Ag7 F12 V1 [No. 148] | DFT (r2SCAN) | conduction-band effective mass parallel to the ab plane 11 m₀ | electron effective mass along c 32 m₀
Au1 Ba1 La1 Te3 [No. 11] | r2SCAN+rVV10 | electron effective mass along the b axis 0.30 m₀ | electron effective mass at 5° from the a axis 0.37 m₀ | m_e* (5° from c*) 2.0 m₀
Ba3 O9 Sr1 Ta2 [No. 164] | DFT (r2SCAN) | conduction-band effective mass parallel to the ab plane 0.86 m₀ | electron effective mass along c 1.0 m₀
Rb2 Se4 Sr1 Th1 [No. 10] | r2SCAN+rVV10 | electron effective mass along the b axis 0.51 m₀ | effective mass of electrons in the [101] direction 0.67 m₀ | conduction-band effective mass at 4° from [10−1] 3.2 m₀
C30H22N8O2 [P-1] | r2SCAN+rVV10 | electron effective mass at 10° from the a axis 4.0 m₀ | conduction-band effective mass at 4° from [1−1−1] 18 m₀ | conduction-band effective mass 26° off the ac-plane normal 30 m₀
Mg(ClO4)2·2H2O [C2/m] | r2SCAN+rVV10 | effective mass of electrons at an angle of 16° to the crystallographic c axis 0.56 m₀ | electron effective mass along the b axis 0.58 m₀ | m_e* at 16° from the (100) plane normal 0.61 m₀
F5 O1 V2 [No. 1] | r2SCAN+U | conduction-band effective mass at 14° from [011] 6.5 m₀ | m_e* at 14° from the (100) plane normal 21 m₀ | conduction-band effective mass at 2° from [01−1] 39 m₀
F5 Lu3 O2 [No. 62] | DFT (r2SCAN) | electron effective mass along c 0.50 m₀ | electron effective mass along a 0.53 m₀ | electron effective mass along the b axis 0.53 m₀